Computed values

| compound | space group | system | functional | remark | result |
|---|---|---|---|---|---|
| Co2Pt2Cu3 | C2/m | -0.75% biaxial strain in the (001) plane | HSE03 | - | D(E) averaged from about 0.2 eV below to about 0.2 eV above E_F 0.345 states/eV per atom; near-E_F spin polarization -29.77 %; max. atomic spin moment m_s 2.310 Bohr magnetons |
| Zr3CrAl2C2 (zirconium chromium aluminum carbide) | P3m1 | - | r²SCAN | - | net magnetization 0.2 μB/atom |
| ScAgZn2 intermetallic | Fm-3m | - | SevenNet-l3i5 (machine-learned potential) | - | bulk elastic modulus 84 GPa |
| Sn4VS6Se4 | P3m1 | - | HSE | - | D(E) averaged from about 0.4 eV below to about 0.4 eV above E_F 0.142 states/eV per atom; near-E_F spin polarization 49.46 %; max. atomic spin moment m_s 1.846 Bohr magnetons |
| Ag3SnTe4 (silver tin telluride) | Pmn2_1 | - | GGA-PBEsol | - | volume per atom 32 A^3/atom |
| MnFeCoNi intermetallic | I-4m2 | P = 12 GPa | GGA-PBEsol | - | volumetric strain -4.381 % |
| rock-salt ScN | Fm-3m | - | DFT-LDA | - | D(E) averaged from about 0.2 eV below to about 0.2 eV above E_F 0.035 states/eV per atom |
| zircon-type VGdO4 | - | biaxially strained by +1.5% in the (100) plane, cell otherwise fixed | HSE | - | calculated energy gap 4.4 eV |
| Fe5RhPd2 intermetallic | I4/mmm | - | GGA-PBEsol | - | D(E) averaged from about 0.2 eV below to about 0.2 eV above E_F 1.081 states/eV per atom; near-E_F spin polarization -53.13 %; max. atomic spin moment m_s 2.853 Bohr magnetons |
| Re2HfS3Se2Te | Cm | biaxially strained by -2.4% in the (001) plane | r2SCAN+rVV10 | - | unit-cell edge length a 16.75 Å; b lattice parameter 3.263 Å; lattice parameter c 6.905 Å; mass density 8.579 g/cm3; mean NN distance 2.458 Å; shortest bond length from Re to its first coordination sphere 2.342 Å |
| Ba2Mg6PbSi2 (barium magnesium lead silicide) | Cm | - | r²SCAN | - | calculated energy gap 0.0 eV |
| Ta3Ir4Co | P4/mmm | on the lattice of Ta3Ir4Al | SOGGA | - | D(E) averaged from about 0.2 eV below to about 0.2 eV above E_F 0.923 states/eV per atom; near-E_F spin polarization -17.17 %; max. atomic spin moment m_s 1.889 Bohr magnetons |
| Zr2Ag2ZnF14 (zirconium silver zinc fluoride) | C2/m | - | B1WC | - | calculated energy gap 1.2 eV |
| In6N3As2Sb | Cm | - | r²SCAN | - | enthalpy of formation 0.0 eV per atom |
| Sc3O (scandium oxide) | P6_322 | biaxially strained by +1% in the (0001) plane | r²SCAN | - | ε_zz (z normal to the (0001) plane) -0.508 % |
| ZnMnSi (zinc manganese silicide) | P4/nmm | - | r²SCAN | not the ground state | mass density 5.978 g/cm3; mean NN distance 2.449 Å; unit-cell edge length a 3.722 Å; lattice parameter c 5.951 Å; ⟨d⟩ from the Zn site to its 9 NNs 2.637 Å |